Calculated properties

Sr6STeSe4 (space group C2/m) was studied in r2SCAN, where its reciprocal of the direction-averaged inverse hole effective mass equals 0.482 m0.

Within r2SCAN, KAlS2 (space group No. 115) (remark: doubtful) is found to have a reciprocal of the direction-averaged inverse hole effective mass of 1.546 m0.